CeO2(111)/GaAs(111)A junction, coincidence cell 3; r2SCAN+rVV10; work of separation 1.54 J/m²; shortest distance across 1.90 Å; interface dipole -0.293 eV